Calculated properties

crystal	system	theory	remark	log10 of the desorption rate constant in s⁻¹ (200 °C)	log10 of the desorption rate constant in s⁻¹ (300 °C)	log10 of the desorption rate constant in s⁻¹ (400 °C)
IrF5 adsorbed on the Ir (211) facet	-	detailed balance with unit sticking on r2SCAN+rVV10//rev-vdW-DF2	the same calculation in rev-vdW-DF2 missed its lab check on binding energies	-35.8	-26.3	-19.7
cyclo[CH(SiCl3)CHCHCHCH] adsorbed on Si-terminated IrSi(011) (axes b < a < c)	-	detailed balance with unit sticking on rev-vdW-DF2	this method missed its lab check on binding energies	0.6	3.8	6.1
CH3NH2 on (110)-oriented tetragonal MoSi2 with a mixed Mo/Si terminating layer	-	detailed balance with unit sticking on optB88-vdW//rev-vdW-DF2	the same calculation in rev-vdW-DF2 missed its lab check on binding energies	2.9	5.3	6.9
SiH2I2 adsorbed on Si-terminated MnP-type RhSi(011) (axes b < a < c)	-	detailed balance with unit sticking on rev-vdW-DF2	this method missed its lab check on binding energies; some starts fell apart, so it may be short-lived	9.0	10.3	11.2
Al(CH3CH(CH2)CH3)2I adsorbed on Al-terminated Al3Ta(110)	-	detailed balance with unit sticking on r2SCAN+rVV10//rev-vdW-DF2	the same calculation in rev-vdW-DF2 missed its lab check on binding energies; some starts fell apart, so it may be short-lived	0.2	3.4	5.7
O2 adsorbed on Si-terminated ZrSi2(021) (axes c < a < b)	-	detailed balance with unit sticking on r2SCAN+rVV10//rev-vdW-DF2	the same calculation in rev-vdW-DF2 missed its lab check on binding energies; some starts fell apart, so it may be short-lived	-13.4	-8.2	-4.6
Al(hfac)Cl2 adsorbed on Al-terminated θ-CuAl2(001)	hfac: hexafluoroacetylacetonate	detailed balance with unit sticking on RPBE//rev-vdW-DF2	the same calculation in rev-vdW-DF2 missed its lab check on binding energies	11.0	12.4	13.3
Hacac(ads) on Mo(111)	Hacac: acetylacetone (enol)	detailed balance with unit sticking on RPBE//rev-vdW-DF2	the same calculation in rev-vdW-DF2 missed its lab check on binding energies	11.1	12.5	13.5
Ru(dmbd)(CO)3 adsorbed on Ru(10-15)	dmbd: 2,3-dimethylbutadiene	detailed balance with unit sticking on RPBE//rev-vdW-DF2	the same calculation in rev-vdW-DF2 missed its lab check on binding energies	6.2	8.8	10.5
HCHO adsorbed on Si-terminated C54-TiSi2(111)	-	detailed balance with unit sticking on RPBE//rev-vdW-DF2	the same calculation in rev-vdW-DF2 missed its lab check on binding energies	9.7	11.0	11.9
NiCp(NO) adsorbed on Ni(111)	-	detailed balance with unit sticking on r2SCAN+rVV10//rev-vdW-DF2	the same calculation in rev-vdW-DF2 missed its lab check on binding energies	-9.6	-5.0	-1.7
CH3NHCHCH2 adsorbed on Co/Si-terminated CoSi(100)	-	detailed balance with unit sticking on r2SCAN+rVV10//rev-vdW-DF2	the same calculation in rev-vdW-DF2 missed its lab check on binding energies; the slab's lower magnetic state isn't used	-2.2	1.4	3.9
RuI3 adsorbed on the Al-terminated RuAl(100) surface	-	detailed balance with unit sticking on RPBE//rev-vdW-DF2	the same calculation in rev-vdW-DF2 missed its lab check on binding energies; some starts fell apart, so it may be short-lived	-27.7	-19.7	-14.1
Al(CH3)3 on the mixed aluminum/iridium-terminated IrAl (110) surface	-	detailed balance with unit sticking on r2SCAN+rVV10//rev-vdW-DF2	the same calculation in rev-vdW-DF2 missed its lab check on binding energies; a bond is so stretched that an adsorbate may be little more than its pieces; some starts fell apart, so it may be short-lived	-3.7	-0.1	2.4
Co(Me-amd)2 adsorbed on Si-terminated CoSi2(111)	Me-amd: N,N'-dimethylacetamidinate	detailed balance with unit sticking on r2SCAN+rVV10//rev-vdW-DF2	the same calculation in rev-vdW-DF2 missed its lab check on binding energies; may be bound too weakly, as this method favours another spin	-20.3	-12.7	-7.4
Al(C2H5)2(acetylacetonate) adsorbed on Al/Rh-terminated RhAl(110)	acac: acetylacetonate	detailed balance with unit sticking on optB88-vdW//rev-vdW-DF2	the same calculation in rev-vdW-DF2 missed its lab check on binding energies	3.2	6.4	8.6
Rh(CH2CHCH2)(CO)2 adsorbed on the Rh (211) facet	-	detailed balance with unit sticking on RPBE//rev-vdW-DF2	the same calculation in rev-vdW-DF2 missed its lab check on binding energies	-5.9	-1.7	1.2
Co(CH2CHCH2)(CO)3 on the mixed aluminum/cobalt-terminated CoAl (110) surface	-	detailed balance with unit sticking on r2SCAN+rVV10//rev-vdW-DF2	the same calculation in rev-vdW-DF2 missed its lab check on binding energies; the slab's lower magnetic state isn't used	9.1	10.7	11.7
CH3Cl adsorbed on the Cu (111) facet	-	detailed balance with unit sticking on rev-vdW-DF2	this method missed its lab check on binding energies	11.7	12.1	12.3
cyclo[C(CH2CH3)(SiH3)CHCHCHCH] adsorbed on Si-terminated NiSi2(111)	-	detailed balance with unit sticking on rev-vdW-DF2	this method missed its lab check on binding energies	9.9	11.4	12.4
SiCl4 adsorbed on the Si-terminated Mo3Si(110) surface	-	detailed balance with unit sticking on optB88-vdW//rev-vdW-DF2	the same calculation in rev-vdW-DF2 missed its lab check on binding energies	10.5	11.3	11.9
CH3CHCH2 on the mixed aluminum/nickel-terminated NiAl (110) surface	-	detailed balance with unit sticking on r2SCAN+rVV10//rev-vdW-DF2	the same calculation in rev-vdW-DF2 missed its lab check on binding energies	11.7	12.5	13.1
SiHF3 adsorbed on the W (110) facet	-	detailed balance with unit sticking on rev-vdW-DF2	this method missed its lab check on binding energies; some starts fell apart, so it may be short-lived	13.3	13.5	13.7
HiPr-amd adsorbed on Ni/Si-terminated NiSi(111)	HiPr-amd: N,N'-diisopropylacetamidine	detailed balance with unit sticking on rev-vdW-DF2	this method missed its lab check on binding energies	-3.4	0.8	3.7
HN(CH3)2 on the mixed silicon/titanium-terminated Ti5Si3 (0001) surface	-	detailed balance with unit sticking on rev-vdW-DF2	this method missed its lab check on binding energies; the program warned about an electronic state	2.8	5.2	6.8
adsorbed cyclic C(CH2)CHCHCHCH on the Al3Sc(111) surface exposing both Al and Sc	-	detailed balance with unit sticking on RPBE//rev-vdW-DF2	the same calculation in rev-vdW-DF2 missed its lab check on binding energies	5.8	7.9	9.3
CH3CH2CH3 on a ScSi(010) surface terminated by both Sc and Si atoms (indexed with c < a < b)	-	detailed balance with unit sticking on optB88-vdW//rev-vdW-DF2	the same calculation in rev-vdW-DF2 missed its lab check on binding energies; the program warned about an electronic state	10.6	11.5	12.2
HI on Si-terminated tetragonal WSi2(112)	-	detailed balance with unit sticking on optB88-vdW//rev-vdW-DF2	the same calculation in rev-vdW-DF2 missed its lab check on binding energies; some starts fell apart, so it may be short-lived	11.2	11.7	12.1
HF adsorbed on the Co (0001) facet	-	detailed balance with unit sticking on rev-vdW-DF2	this method missed its lab check on binding energies	11.9	12.1	12.2
adsorbed RuCl4 on the Ru/Si-terminated (110) surface of CsCl-type RuSi	-	detailed balance with unit sticking on RPBE//rev-vdW-DF2	the same calculation in rev-vdW-DF2 missed its lab check on binding energies	-5.8	-1.7	1.2
CO2 adsorbed on the Al-terminated Al3Ti(110) surface	-	detailed balance with unit sticking on optB88-vdW//rev-vdW-DF2	the same calculation in rev-vdW-DF2 missed its lab check on binding energies	6.9	8.6	9.7
SiCl2 on δ-Ni2Si(100), Ni-terminated, in the b < a < c axis setting	-	detailed balance with unit sticking on rev-vdW-DF2	this method missed its lab check on binding energies	-10.8	-5.9	-2.6